Calculated properties

Formula  Space group  Functional  Result
hexagonal YScCTe  P-6m2  DFT-r2SCAN  n(Y 4d) per atom summed over filled states 2.0; n(Sc 3d) per atom summed over filled states 1.7; n(C 2p) per atom summed over filled states 3.5; occupied C 2p band centre relative to E_F -1.82 eV; n(Te 5s) per atom summed over filled states 1.7; occupied Te 5s band centre relative to E_F -11.62 eV
Cs3Ag2CdBr9  P-3m1  r2SCAN+rVV10  reflectance at 450 nm 6 %; reflectance at 550 nm 1 %; reflectance at 633 nm 11 %; reflectance at 650 nm 12 %
tetragonal HfVSi  I4/mmm  DFT-r2SCAN  V spin moment magnitude (with SOC) 0.62 μ_B
triclinic CuNi2SbO6  P1  r2SCAN+U  formation energy relative to the convex hull 74 meV/atom; mass per unit volume 6.39 g/cc; heat of formation with spin-orbit effects included -1.188 eV per atom
triclinic KSe2I4  P1  r2SCAN+rVV10  computed band-gap energy 1.27 eV
hexagonal dihafnium silicide (Hf2Si)  P-62m  DFT-r2SCAN  density of states at the Fermi level 0.34 per eV per atom
rhombohedral Nb2VMo2  R-3m  DFT-r2SCAN  CIELAB lightness 83; color coordinate a* 0.00; CIELAB b* 1; chroma (C*_ab) 1
orthorhombic BiCdS2Cl  Pnma  DFT-r2SCAN  B_0 42 GPa